Relaxed structures from a DFT study of Ti substituting for Ni at the coincidence interface of NiAl(110) with Si-terminated 3C-SiC(111)

They can include metastable forms and reference structures, such as a clean host or a free molecule. Learned potentials proposed many of the starting structures, and made any amorphous part.

A periodic cell (Al60C56Ni59Si56Ti), relaxed in r2SCAN with the first 48 atoms held:
232
Lattice="0 8.0993 0 -14.3177 0 0 -0.8607 0.5559 22.5271" pbc="T T T"
Ni -14.124 4.299 0.047
Ni -2.781 4.528 0.047
Al -9.763 6.338 0.011
Al -7.002 6.496 0.005
Ni -11.021 0.296 0.065
Ni -5.818 0.423 0.099
Ni -11.247 4.211 0.06
Ni -5.642 4.622 0.052
Ni -8.423 0.362 0.175
Si -0.983 2.911 19.941
Si -4.018 3.498 19.939
Si -2.995 0.574 19.981
Si -6.059 1.154 20.046
Si -12.248 2.318 19.992
Si -7.07 4.089 19.998
Si -10.185 4.643 19.998
Si -13.252 5.197 19.985
Si -1.98 5.768 19.963
Si -5.034 6.35 19.972
Si -8.126 6.944 19.963
Si -11.228 7.547 19.997
Si -14.271 8.115 19.969
Si -9.154 1.729 20.083
C -5.705 2.917 20.533
C -12.92 6.954 20.512
C -13.958 1.771 20.632
C -2.678 2.324 20.575
C -11.867 4.051 20.627
C -14.94 4.632 20.563
C -3.672 5.217 20.558
C -6.752 5.821 20.614
C -9.829 6.373 20.64
C -1.64 7.537 20.566
C -7.776 0.564 20.729
C -10.888 1.192 20.685
C -8.787 3.513 20.653
C -4.682 8.102 20.661
Ni -14.864 0.825 22.399
Ni -3.714 1.017 22.411
Al -13.605 2.851 22.443
Al -10.721 2.905 22.385
Al -2.242 3.004 22.447
Ni -9.293 4.966 22.406
Al -13.447 6.874 22.447
Al -7.948 3.015 22.503
Al -5.167 3.062 22.468
Al -2.092 6.977 22.46
Al -5.022 7.127 22.519
Al -1.283 0.362 1.843
Al -12.7 0.317 1.908
Al -4.183 0.409 1.947
Ni -14.19 2.356 1.93
Ni -5.643 2.438 1.941
Ni -2.781 2.41 1.89
Ni -14.114 6.411 1.866
Ni -11.248 6.381 1.928
Ni -2.703 6.456 1.947
Ni -11.275 2.316 1.97
Ni -8.467 2.372 1.972
Al -12.713 4.363 1.982
Al -9.838 4.374 1.984
Al -7.04 4.428 1.998
Al -4.18 4.449 1.996
Al -1.287 4.411 1.963
Ni -8.415 6.443 2.028
Ni -5.591 6.492 2.033
Al -9.845 0.331 2.087
Al -7.031 0.386 2.112
Ni -2.71 0.347 3.904
Ni -14.188 0.364 3.895
Ni -5.557 0.327 4.042
Ni -11.328 0.359 3.999
Al -12.753 2.361 3.974
Al -9.866 2.37 4.029
Al -7.004 2.382 4.047
Al -4.165 2.375 4.003
Al -1.314 2.365 3.959
Ni -14.183 4.384 3.99
Ni -11.305 4.369 3.983
Ni -8.445 4.395 4.004
Ni -5.577 4.419 4.01
Ni -2.719 4.397 3.991
Al -12.735 6.414 3.971
Al -9.891 6.404 4.036
Al -4.122 6.429 4.018
Al -1.269 6.429 3.967
Ni -8.446 0.34 4.097
Al -7.019 6.415 4.058
Al -12.775 0.334 5.975
Al -9.911 0.333 6.034
Al -4.105 0.328 6.029
Al -1.293 0.329 5.977
Ni -14.203 2.369 6.001
Ni -11.329 2.36 6.016
Ni -2.722 2.363 6.04
Al -12.743 4.388 5.998
Al -9.885 4.386 6.033
Al -7.021 4.367 6.042
Al -4.145 4.366 6.043
Al -1.301 4.379 6.012
Ni -14.172 6.388 6.01
Ni -5.564 6.397 6.04
Al -6.992 0.332 6.051
Ni -8.444 2.333 6.073
Ni -5.555 2.332 6.105
Ni -11.34 6.419 6.062
Ni -8.464 6.423 6.073
Ni -2.695 6.395 6.055
Ni -5.561 0.248 8.03
Ni -14.165 0.341 7.982
Ni -8.459 0.329 8.014
Ni -11.351 0.383 8.006
Al -12.794 2.367 8.017
Ni -14.178 4.368 8
Ni -11.348 4.37 8.045
Al -4.111 6.366 8.047
Ni -2.682 0.292 8.106
Al -7.005 2.331 8.119
Al -4.153 2.312 8.137
Al -1.3 2.329 8.053
Al -9.909 2.364 8.065
Ni -2.699 4.33 8.108
Ni -8.47 4.363 8.083
Ni -5.604 4.379 8.057
Al -12.752 6.422 8.098
Al -9.917 6.411 8.094
Al -7.031 6.383 8.06
Al -1.233 6.396 8.06
Al -9.902 0.349 10.039
Al -12.739 0.369 10.011
Ni -11.479 2.376 10.039
Al -12.729 4.42 10.019
Al -9.91 4.398 10.045
Al -4.229 4.403 10.046
Ni -5.54 6.373 10.027
Al -7.04 0.28 10.056
Ni -8.542 2.267 10.093
Ni -14.277 2.44 10.095
Al -7.06 4.373 10.053
Al -1.186 4.482 10.061
Ni -2.617 6.307 10.077
Ni -8.432 6.477 10.079
Al -4.182 8.3 10.079
Al -1.186 8.327 10.055
Ni -5.609 2.172 10.236
Ni -11.292 6.54 10.196
Ni -14.022 6.442 10.332
Ti -2.711 2.319 10.558
Si -12.183 2.297 12.328
Si -5.132 6.349 12.349
Si -3.02 0.51 12.439
Si -6.073 1.175 12.423
Si -9.126 1.741 12.374
Si -0.881 2.879 12.362
Si -13.287 5.252 12.44
Si -2.055 5.786 12.361
Si -8.161 6.896 12.386
Si -11.197 7.446 12.424
Si -14.254 8.011 12.436
Si -4.111 3.49 12.464
Si -7.148 4.041 12.496
Si -10.2 4.638 12.488
C -2.673 2.312 12.926
C -7.781 0.561 13.038
C -10.836 1.129 13.018
C -13.885 1.692 13.02
C -11.915 4.045 13.048
C -0.658 4.626 13.041
C -5.773 2.895 13.116
C -8.839 3.46 13.108
C -3.743 5.221 13.056
C -6.792 5.785 13.095
C -9.833 6.356 13.129
C -12.885 6.935 13.14
C -1.655 7.494 13.078
C -4.734 8.079 13.051
Si -7.791 0.568 14.947
Si -10.853 1.144 14.935
Si -13.914 1.718 14.926
Si -2.682 2.309 14.902
Si -0.645 4.623 14.933
Si -3.723 5.21 14.942
Si -4.732 8.082 14.944
Si -5.764 2.887 14.994
Si -8.827 3.46 14.99
Si -11.897 4.04 14.953
Si -6.78 5.785 14.969
Si -9.835 6.359 14.992
Si -12.897 6.931 14.998
Si -1.659 7.502 14.957
C -1.317 1.162 15.529
C -2.347 4.047 15.528
C -12.552 0.581 15.582
C -4.377 1.731 15.552
C -7.459 2.304 15.611
C -10.529 2.883 15.592
C -13.596 3.463 15.555
C -5.412 4.635 15.587
C -8.473 5.205 15.607
C -11.534 5.775 15.604
C -14.608 6.358 15.579
C -3.363 6.943 15.57
C -6.427 7.525 15.585
C -9.489 8.109 15.593
Si -1.323 1.164 17.435
Si -13.593 3.474 17.45
Si -2.341 4.054 17.43
Si -12.565 0.583 17.47
Si -4.38 1.734 17.462
Si -7.45 2.309 17.51
Si -10.521 2.888 17.496
Si -5.404 4.634 17.469
Si -8.469 5.202 17.485
Si -11.539 5.778 17.487
Si -14.607 6.362 17.466
Si -3.357 6.945 17.459
Si -6.421 7.53 17.472
Si -9.494 8.113 17.485
C -4.03 3.481 18.049
C -3.017 0.587 18.078
C -6.082 1.154 18.122
C -12.23 2.322 18.104
C -0.978 2.901 18.052
C -7.103 4.061 18.104
C -10.167 4.63 18.112
C -13.238 5.202 18.081
C -1.99 5.792 18.06
C -5.057 6.382 18.085
C -8.127 6.958 18.094
C -11.188 7.533 18.105
C -14.274 8.123 18.068
C -9.153 1.741 18.161

A periodic cell (Al60C56Ni59Si56Ti), relaxed in r2SCAN with the first 48 atoms held:
232
Lattice="0 8.0993 0 -14.3177 0 0 -0.8607 0.5559 22.5271" pbc="T T T"
Ni -14.124 4.299 0.047
Ni -2.781 4.528 0.047
Al -9.763 6.338 0.011
Al -7.002 6.496 0.005
Ni -11.021 0.296 0.065
Ni -5.818 0.423 0.099
Ni -11.247 4.211 0.06
Ni -5.642 4.622 0.052
Ni -8.423 0.362 0.175
Si -0.983 2.911 19.941
Si -4.018 3.498 19.939
Si -2.995 0.574 19.981
Si -6.059 1.154 20.046
Si -12.248 2.318 19.992
Si -7.07 4.089 19.998
Si -10.185 4.643 19.998
Si -13.252 5.197 19.985
Si -1.98 5.768 19.963
Si -5.034 6.35 19.972
Si -8.126 6.944 19.963
Si -11.228 7.547 19.997
Si -14.271 8.115 19.969
Si -9.154 1.729 20.083
C -5.705 2.917 20.533
C -12.92 6.954 20.512
C -13.958 1.771 20.632
C -2.678 2.324 20.575
C -11.867 4.051 20.627
C -14.94 4.632 20.563
C -3.672 5.217 20.558
C -6.752 5.821 20.614
C -9.829 6.373 20.64
C -1.64 7.537 20.566
C -7.776 0.564 20.729
C -10.888 1.192 20.685
C -8.787 3.513 20.653
C -4.682 8.102 20.661
Ni -14.864 0.825 22.399
Ni -3.714 1.017 22.411
Al -13.605 2.851 22.443
Al -10.721 2.905 22.385
Al -2.242 3.004 22.447
Ni -9.293 4.966 22.406
Al -13.447 6.874 22.447
Al -7.948 3.015 22.503
Al -5.167 3.062 22.468
Al -2.092 6.977 22.46
Al -5.022 7.127 22.519
Al -1.287 0.387 1.843
Al -12.7 0.343 1.908
Al -4.186 0.434 1.944
Ni -14.191 2.383 1.931
Ni -2.785 2.435 1.89
Ni -5.647 2.468 1.945
Ni -14.113 6.431 1.861
Ni -11.241 6.41 1.931
Ni -2.706 6.48 1.938
Ni -11.277 2.34 1.971
Ni -8.469 2.4 1.973
Al -12.707 4.391 1.974
Al -9.838 4.402 1.989
Al -1.295 4.437 1.96
Al -7.048 4.458 1.997
Al -4.183 4.478 1.995
Ni -8.42 6.474 2.036
Ni -5.606 6.517 2.03
Al -9.846 0.367 2.093
Al -7.038 0.419 2.113
Ni -14.186 0.43 3.889
Ni -2.725 0.396 3.908
Al -1.262 6.495 3.942
Ni -11.327 0.427 4.009
Ni -5.572 0.402 4.033
Al -12.751 2.426 3.972
Al -9.867 2.438 4.038
Al -4.166 2.439 4.008
Al -1.329 2.43 3.956
Ni -14.172 4.445 3.96
Ni -11.307 4.441 3.981
Ni -8.441 4.466 4.016
Ni -5.596 4.471 4.003
Ni -2.738 4.477 3.996
Al -12.737 6.483 3.966
Al -9.891 6.474 4.041
Al -4.151 6.497 4.008
Ni -8.442 0.411 4.114
Al -7.014 2.447 4.059
Al -7.016 6.485 4.075
Al -1.297 0.441 5.943
Al -12.791 0.438 5.976
Al -9.912 0.441 6.046
Al -4.131 0.44 6.022
Ni -14.207 2.477 5.983
Ni -11.341 2.459 6.024
Al -12.751 4.494 5.991
Al -9.902 4.485 6.029
Al -4.173 4.478 6.032
Al -1.285 4.488 5.96
Ni -14.18 6.502 6.007
Ni -2.698 6.503 5.992
Al -6.982 0.439 6.082
Ni -8.443 2.438 6.106
Ni -5.561 2.452 6.116
Ni -2.737 2.491 6.069
Al -7.017 4.474 6.075
Ni -11.349 6.533 6.055
Ni -8.47 6.527 6.079
Ni -5.572 6.501 6.081
Ni -8.468 0.435 8.04
Ni -2.672 0.382 7.988
Ni -14.216 0.52 7.977
Ni -11.383 0.502 8.001
Al -12.81 2.5 8.014
Ni -14.215 4.482 7.981
Ni -2.669 4.545 7.955
Al -4.099 6.514 8.037
Ni -5.534 0.456 8.127
Al -9.927 2.488 8.08
Al -7.028 2.475 8.144
Al -1.345 2.476 8.072
Ni -11.375 4.504 8.053
Ni -8.527 4.525 8.06
Al -9.951 6.547 8.081
Al -7.006 6.53 8.068
Al -1.229 6.534 8.051
Al -12.794 6.553 8.087
Al -4.096 2.461 8.182
Ni -5.558 4.468 8.152
Al -1.264 0.436 10.013
Al -12.799 0.498 10.004
Ni -11.493 2.484 10.043
Al -12.798 4.549 10.008
Al -9.969 4.545 10.047
Al -1.265 4.509 10.011
Al -3.998 4.569 10.039
Al -7.172 4.655 10.024
Ni -5.457 6.477 10.047
Ni -8.478 6.635 10.045
Al -7.03 0.398 10.099
Al -4.075 0.37 10.057
Al -9.957 0.478 10.05
Ni -8.559 2.372 10.136
Ni -14.304 2.534 10.065
Ni -2.568 6.459 10.085
Ni -11.364 6.676 10.144
Ni -14.124 6.604 10.325
Ni -2.714 2.396 10.575
Ti -5.663 2.627 10.595
Si -12.186 2.281 12.325
Si -5.101 6.314 12.343
Si -9.122 1.706 12.389
Si -0.936 2.843 12.357
Si -13.283 5.222 12.435
Si -2.039 5.798 12.355
Si -8.181 6.852 12.369
Si -11.199 7.424 12.407
Si -14.255 7.991 12.421
Si -3.022 0.558 12.458
Si -6.112 1.008 12.501
Si -3.988 3.446 12.455
Si -7.147 4.001 12.466
Si -10.196 4.595 12.488
C -10.839 1.106 13.022
C -13.898 1.676 12.998
C -5.735 2.814 12.971
C -0.667 4.607 13.018
C -3.715 5.191 13.047
C -7.815 0.497 13.084
C -2.641 2.289 13.082
C -8.822 3.427 13.107
C -11.911 4.019 13.055
C -6.782 5.74 13.066
C -9.842 6.32 13.122
C -12.887 6.911 13.128
C -1.659 7.504 13.071
C -4.71 8.029 13.084
Si -10.854 1.124 14.934
Si -13.918 1.702 14.919
Si -5.747 2.848 14.942
Si -0.647 4.604 14.925
Si -3.706 5.185 14.938
Si -7.804 0.529 14.968
Si -2.664 2.292 14.968
Si -8.82 3.437 14.987
Si -11.894 4.021 14.953
Si -6.778 5.754 14.95
Si -9.837 6.336 14.986
Si -12.896 6.914 14.988
Si -1.655 7.494 14.959
Si -4.718 8.051 14.966
C -5.407 4.597 15.549
C -12.553 0.565 15.576
C -1.305 1.139 15.561
C -4.38 1.709 15.559
C -7.443 2.28 15.585
C -10.522 2.865 15.59
C -13.596 3.447 15.55
C -2.338 4.038 15.557
C -8.469 5.184 15.6
C -11.535 5.758 15.602
C -14.606 6.341 15.571
C -3.353 6.917 15.578
C -6.424 7.493 15.583
C -9.497 8.084 15.603
Si -1.315 1.148 17.45
Si -13.592 3.463 17.448
Si -2.335 4.05 17.443
Si -12.565 0.573 17.467
Si -4.386 1.723 17.467
Si -7.441 2.297 17.501
Si -10.517 2.877 17.493
Si -5.402 4.613 17.454
Si -8.467 5.19 17.481
Si -11.539 5.768 17.485
Si -14.604 6.351 17.464
Si -3.351 6.931 17.464
Si -6.42 7.51 17.472
Si -9.497 8.099 17.489
C -4.029 3.471 18.049
C -3.018 0.578 18.079
C -6.083 1.139 18.122
C -12.228 2.313 18.101
C -0.975 2.892 18.057
C -7.099 4.049 18.096
C -10.165 4.621 18.109
C -13.236 5.193 18.078
C -1.985 5.787 18.068
C -5.055 6.364 18.077
C -8.126 6.945 18.094
C -11.189 7.524 18.106
C -14.268 8.11 18.073
C -9.147 1.731 18.154

A periodic cell (Al60C56Ni59Si56Ti), relaxed in r2SCAN with the first 48 atoms held:
232
Lattice="0 8.0993 0 -14.3177 0 0 -0.8607 0.5559 22.5271" pbc="T T T"
Ni -14.124 4.299 0.047
Ni -2.781 4.528 0.047
Al -9.763 6.338 0.011
Al -7.002 6.496 0.005
Ni -11.021 0.296 0.065
Ni -5.818 0.423 0.099
Ni -11.247 4.211 0.06
Ni -5.642 4.622 0.052
Ni -8.423 0.362 0.175
Si -0.983 2.911 19.941
Si -4.018 3.498 19.939
Si -2.995 0.574 19.981
Si -6.059 1.154 20.046
Si -12.248 2.318 19.992
Si -7.07 4.089 19.998
Si -10.185 4.643 19.998
Si -13.252 5.197 19.985
Si -1.98 5.768 19.963
Si -5.034 6.35 19.972
Si -8.126 6.944 19.963
Si -11.228 7.547 19.997
Si -14.271 8.115 19.969
Si -9.154 1.729 20.083
C -5.705 2.917 20.533
C -12.92 6.954 20.512
C -13.958 1.771 20.632
C -2.678 2.324 20.575
C -11.867 4.051 20.627
C -14.94 4.632 20.563
C -3.672 5.217 20.558
C -6.752 5.821 20.614
C -9.829 6.373 20.64
C -1.64 7.537 20.566
C -7.776 0.564 20.729
C -10.888 1.192 20.685
C -8.787 3.513 20.653
C -4.682 8.102 20.661
Ni -14.864 0.825 22.399
Ni -3.714 1.017 22.411
Al -13.605 2.851 22.443
Al -10.721 2.905 22.385
Al -2.242 3.004 22.447
Ni -9.293 4.966 22.406
Al -13.447 6.874 22.447
Al -7.948 3.015 22.503
Al -5.167 3.062 22.468
Al -2.092 6.977 22.46
Al -5.022 7.127 22.519
Al -1.274 0.406 1.839
Al -12.689 0.364 1.914
Al -4.187 0.454 1.938
Ni -14.177 2.401 1.931
Ni -5.65 2.485 1.94
Ni -2.781 2.451 1.885
Ni -14.098 6.449 1.859
Ni -11.234 6.43 1.931
Ni -2.699 6.5 1.926
Ni -11.271 2.361 1.981
Ni -8.472 2.428 1.973
Al -12.694 4.412 1.975
Al -9.84 4.424 1.992
Al -7.052 4.479 1.994
Al -4.183 4.498 1.991
Al -1.287 4.457 1.951
Ni -8.427 6.498 2.04
Ni -5.612 6.535 2.025
Al -9.846 0.393 2.098
Al -7.044 0.445 2.111
Ni -2.71 0.445 3.886
Ni -14.16 0.48 3.894
Al -1.313 2.477 3.943
Ni -14.158 4.492 3.947
Al -1.246 6.544 3.928
Ni -5.581 0.446 4.02
Ni -11.307 0.478 4.036
Al -12.729 2.476 3.985
Al -4.167 2.489 3.992
Ni -11.287 4.493 3.998
Ni -8.444 4.509 4.021
Ni -5.607 4.533 3.998
Ni -2.715 4.527 3.973
Al -12.724 6.532 3.967
Al -4.137 6.548 3.981
Ni -8.446 0.457 4.125
Al -9.86 2.486 4.058
Al -7.014 2.495 4.061
Al -9.881 6.524 4.057
Al -7.025 6.536 4.069
Al -1.281 0.507 5.917
Al -1.274 4.557 5.944
Al -12.769 0.516 5.995
Al -4.123 0.512 5.975
Ni -14.198 2.545 5.977
Ni -2.721 2.555 6.029
Al -4.146 4.548 5.971
Al -12.753 4.564 5.981
Ni -14.171 6.583 6.006
Ni -5.557 6.586 6.032
Ni -2.681 6.57 5.974
Al -9.882 0.523 6.087
Al -6.984 0.52 6.088
Ni -11.308 2.536 6.074
Ni -8.43 2.521 6.135
Ni -5.562 2.54 6.109
Al -7.018 4.548 6.08
Al -9.874 4.563 6.075
Ni -11.34 6.606 6.054
Ni -8.45 6.588 6.103
Ni -2.67 0.472 7.924
Ni -2.69 4.602 7.928
Ni -14.229 0.609 7.97
Ni -11.358 0.596 8.041
Al -12.811 2.59 8.02
Al -1.349 2.558 8.042
Ni -14.235 4.569 7.978
Ni -11.422 4.617 8.021
Ni -5.475 4.6 8.019
Al -4.059 6.592 8.001
Ni -5.489 0.49 8.058
Ni -8.417 0.601 8.136
Al -4.094 2.525 8.133
Al -6.963 6.62 8.056
Al -1.246 6.61 8.052
Al -12.806 6.66 8.076
Al -9.913 6.678 8.075
Al -9.897 2.616 8.153
Al -6.955 2.587 8.188
Ni -8.448 4.623 8.177
Al -4.034 0.474 10.006
Al -1.306 0.538 9.987
Al -12.832 0.617 10.018
Ni -14.313 2.622 10.034
Al -4.049 4.528 10.014
Al -1.324 4.555 10.001
Al -12.853 4.669 10
Al -6.828 4.748 10.045
Al -10.101 4.838 9.984
Ni -5.369 6.576 10.011
Ni -8.385 6.688 10.049
Al -6.921 0.486 10.06
Al -9.895 0.601 10.117
Ni -11.507 2.59 10.07
Ni -2.608 6.503 10.097
Ni -11.388 6.847 10.094
Ni -5.47 2.474 10.283
Ni -14.199 6.731 10.288
Ti -8.523 2.903 10.622
Ni -2.733 2.436 10.795
Si -12.194 2.241 12.331
Si -5.112 6.34 12.317
Si -6.122 1.141 12.449
Si -0.932 2.844 12.356
Si -13.292 5.188 12.43
Si -2.06 5.779 12.35
Si -8.164 6.842 12.361
Si -11.231 7.369 12.39
Si -14.271 7.967 12.407
Si -3.028 0.534 12.451
Si -4.09 3.422 12.468
Si -7.084 4 12.503
Si -10.19 4.531 12.456
Si -9.213 1.513 12.552
C -13.914 1.654 12.998
C -2.672 2.287 13.041
C -8.811 3.331 13.007
C -11.901 3.984 13.044
C -0.676 4.595 13.021
C -3.747 5.184 13.027
C -4.746 8.071 13.039
C -7.788 0.463 13.118
C -10.912 1.03 13.097
C -5.758 2.85 13.138
C -6.78 5.742 13.07
C -9.837 6.267 13.09
C -12.909 6.874 13.124
C -1.673 7.485 13.068
Si -13.931 1.685 14.917
Si -2.682 2.288 14.948
Si -11.895 4.001 14.946
Si -0.656 4.595 14.922
Si -3.723 5.18 14.93
Si -4.733 8.061 14.945
Si -7.793 0.505 14.992
Si -10.886 1.083 14.975
Si -5.752 2.851 15.013
Si -8.814 3.394 14.963
Si -6.773 5.745 14.956
Si -9.843 6.303 14.966
Si -12.91 6.892 14.984
Si -1.666 7.484 14.953
C -1.321 1.133 15.549
C -13.6 3.434 15.542
C -2.35 4.031 15.544
C -12.579 0.541 15.595
C -4.38 1.7 15.578
C -7.456 2.26 15.609
C -10.521 2.841 15.576
C -5.41 4.603 15.585
C -8.472 5.149 15.571
C -11.539 5.739 15.594
C -14.619 6.33 15.571
C -3.368 6.916 15.561
C -6.421 7.478 15.594
C -9.501 8.052 15.601
Si -1.323 1.145 17.445
Si -13.595 3.456 17.443
Si -2.341 4.044 17.437
Si -12.578 0.561 17.476
Si -4.383 1.714 17.476
Si -7.453 2.288 17.514
Si -10.517 2.867 17.491
Si -5.402 4.616 17.47
Si -8.47 5.173 17.471
Si -11.543 5.758 17.48
Si -14.612 6.345 17.462
Si -3.358 6.928 17.457
Si -6.418 7.502 17.479
Si -9.501 8.081 17.49
C -3.019 0.571 18.081
C -6.086 1.134 18.124
C -12.23 2.305 18.097
C -0.979 2.888 18.052
C -4.031 3.466 18.052
C -7.103 4.043 18.099
C -10.167 4.612 18.104
C -13.241 5.187 18.075
C -1.992 5.781 18.062
C -5.055 6.363 18.087
C -8.127 6.931 18.088
C -11.194 7.513 18.106
C -14.279 8.104 18.075
C -9.155 1.718 18.157

A periodic cell (Al60C56Ni59Si56Ti), relaxed in r2SCAN with the first 48 atoms held:
232
Lattice="0 8.0993 0 -14.3177 0 0 -0.8607 0.5559 22.5271" pbc="T T T"
Ni -14.124 4.299 0.047
Ni -2.781 4.528 0.047
Al -9.763 6.338 0.011
Al -7.002 6.496 0.005
Ni -11.021 0.296 0.065
Ni -5.818 0.423 0.099
Ni -11.247 4.211 0.06
Ni -5.642 4.622 0.052
Ni -8.423 0.362 0.175
Si -0.983 2.911 19.941
Si -4.018 3.498 19.939
Si -2.995 0.574 19.981
Si -6.059 1.154 20.046
Si -12.248 2.318 19.992
Si -7.07 4.089 19.998
Si -10.185 4.643 19.998
Si -13.252 5.197 19.985
Si -1.98 5.768 19.963
Si -5.034 6.35 19.972
Si -8.126 6.944 19.963
Si -11.228 7.547 19.997
Si -14.271 8.115 19.969
Si -9.154 1.729 20.083
C -5.705 2.917 20.533
C -12.92 6.954 20.512
C -13.958 1.771 20.632
C -2.678 2.324 20.575
C -11.867 4.051 20.627
C -14.94 4.632 20.563
C -3.672 5.217 20.558
C -6.752 5.821 20.614
C -9.829 6.373 20.64
C -1.64 7.537 20.566
C -7.776 0.564 20.729
C -10.888 1.192 20.685
C -8.787 3.513 20.653
C -4.682 8.102 20.661
Ni -14.864 0.825 22.399
Ni -3.714 1.017 22.411
Al -13.605 2.851 22.443
Al -10.721 2.905 22.385
Al -2.242 3.004 22.447
Ni -9.293 4.966 22.406
Al -13.447 6.874 22.447
Al -7.948 3.015 22.503
Al -5.167 3.062 22.468
Al -2.092 6.977 22.46
Al -5.022 7.127 22.519
Al -1.279 0.322 1.847
Al -12.686 0.269 1.905
Ni -14.18 2.303 1.926
Ni -5.631 2.388 1.945
Ni -2.77 2.374 1.89
Ni -11.241 6.333 1.927
Ni -14.106 6.362 1.87
Al -4.161 0.362 1.954
Ni -11.259 2.27 1.973
Ni -8.449 2.316 1.987
Al -12.701 4.306 1.985
Al -9.827 4.32 1.984
Al -7.026 4.377 1.994
Al -4.167 4.396 1.992
Al -1.274 4.357 1.963
Ni -8.401 6.388 2.018
Ni -5.573 6.447 2.029
Ni -2.686 6.409 1.953
Al -9.834 0.269 2.087
Al -7.016 0.323 2.11
Ni -14.16 0.249 3.887
Ni -2.674 0.211 3.937
Ni -11.313 0.236 4.003
Ni -5.534 0.211 4.038
Al -12.739 2.242 3.981
Al -9.848 2.246 4.034
Al -1.286 2.247 3.97
Al -6.973 2.263 4.044
Al -4.121 2.255 4.007
Ni -11.29 4.242 4
Ni -14.152 4.273 3.993
Ni -8.419 4.265 4.002
Ni -5.553 4.292 4
Ni -2.681 4.288 3.991
Al -12.713 6.298 3.978
Al -9.86 6.283 4.026
Al -4.109 6.308 4.005
Al -1.227 6.312 3.964
Ni -8.416 0.222 4.093
Al -6.992 6.292 4.053
Al -4.073 0.15 6.009
Al -1.229 0.147 5.995
Al -12.745 0.151 6.001
Al -9.871 0.155 6.027
Al -6.956 0.151 6.05
Ni -14.168 2.184 6.035
Ni -11.311 2.179 6.022
Al -12.723 4.202 6.022
Al -9.842 4.209 6.029
Al -6.974 4.196 6.042
Al -4.112 4.179 6.02
Al -1.244 4.188 6.02
Ni -14.133 6.219 6.037
Ni -11.292 6.225 6.039
Ni -5.528 6.218 6.041
Ni -2.658 6.201 5.994
Ni -5.515 2.142 6.083
Ni -8.396 2.16 6.056
Ni -2.657 2.168 6.087
Ni -8.425 6.246 6.073
Al -12.731 2.101 8.037
Al -9.865 2.136 8.034
Ni -11.282 4.135 8.021
Ni -2.672 4.139 8.024
Al -4.086 6.136 8.031
Al -1.201 6.124 8.04
Ni -2.654 8.091 8.001
Ni -11.275 8.237 7.999
Ni -8.408 8.229 8.014
Ni -5.495 8.165 8.018
Al -6.955 2.118 8.104
Al -4.071 2.081 8.135
Ni -14.14 4.072 8.099
Ni -8.412 4.136 8.069
Ni -5.527 4.125 8.073
Al -12.67 6.151 8.074
Al -9.852 6.183 8.103
Al -6.972 6.168 8.073
Ni -14.115 8.155 8.11
Al -1.268 2.056 8.156
Al -9.809 4.131 10.025
Al -6.972 4.136 10.047
Al -4.118 4.106 10.029
Ni -2.592 6.045 10.028
Ni -5.469 6.169 10.038
Al -9.808 8.187 10.02
Al -6.952 8.169 10.045
Ni -11.372 2.129 10.056
Ni -8.533 2.063 10.056
Al -1.287 4.071 10.063
Al -12.613 4.185 10.05
Ni -14.05 6.03 10.115
Ni -8.349 6.257 10.127
Al -12.562 8.013 10.052
Al -1.314 8.03 10.069
Al -4.096 8.092 10.054
Ni -5.548 1.982 10.166
Ni -11.11 6.168 10.335
Ni -2.709 1.933 10.39
Ti -14.059 1.943 10.558
Si -9.157 1.779 12.344
Si -12.167 2.371 12.347
Si -2.096 5.847 12.338
Si -3.047 0.643 12.443
Si -6.106 1.207 12.401
Si -13.341 5.276 12.389
Si -5.144 6.371 12.351
Si -8.175 6.924 12.405
Si -11.225 7.486 12.435
Si -14.303 8.111 12.406
Si -1.092 2.993 12.473
Si -4.124 3.484 12.479
Si -7.173 4.092 12.493
Si -10.251 4.721 12.467
C -13.965 1.812 12.926
C -7.813 0.599 13.028
C -10.861 1.171 13.023
C -1.693 7.565 13.045
C -4.753 8.123 13.033
C -2.746 2.367 13.117
C -5.809 2.923 13.113
C -8.882 3.514 13.074
C -11.941 4.107 13.062
C -0.715 4.715 13.065
C -3.765 5.246 13.052
C -6.809 5.823 13.109
C -9.855 6.411 13.145
C -12.945 6.989 13.085
Si -7.816 0.601 14.94
Si -10.874 1.184 14.933
Si -13.956 1.778 14.899
Si -0.681 4.677 14.948
Si -3.742 5.237 14.943
Si -1.685 7.545 14.938
Si -4.753 8.118 14.937
Si -2.725 2.346 14.991
Si -5.79 2.914 14.992
Si -8.857 3.498 14.971
Si -11.92 4.086 14.953
Si -6.798 5.816 14.974
Si -9.856 6.397 15.003
Si -12.935 6.973 14.965
C -12.588 0.628 15.544
C -1.332 1.193 15.54
C -13.623 3.506 15.543
C -4.419 1.754 15.59
C -7.49 2.337 15.601
C -10.553 2.921 15.588
C -2.369 4.091 15.569
C -5.432 4.661 15.588
C -8.495 5.235 15.605
C -11.565 5.822 15.594
C -14.632 6.406 15.576
C -3.382 6.976 15.562
C -6.449 7.557 15.581
C -9.513 8.144 15.595
Si -1.329 1.18 17.442
Si -13.609 3.494 17.447
Si -2.354 4.081 17.449
Si -12.584 0.608 17.455
Si -4.405 1.748 17.479
Si -7.468 2.328 17.506
Si -10.535 2.91 17.492
Si -5.416 4.651 17.469
Si -8.483 5.219 17.484
Si -11.558 5.804 17.48
Si -14.62 6.388 17.465
Si -3.368 6.966 17.455
Si -6.435 7.549 17.47
Si -9.508 8.134 17.485
C -3.027 0.604 18.08
C -6.102 1.169 18.13
C -12.243 2.34 18.097
C -0.988 2.918 18.055
C -4.043 3.497 18.057
C -7.115 4.077 18.103
C -10.183 4.651 18.107
C -13.252 5.221 18.076
C -1.999 5.817 18.067
C -5.068 6.399 18.083
C -8.139 6.974 18.093
C -11.205 7.556 18.097
C -14.28 8.141 18.071
C -9.167 1.759 18.161
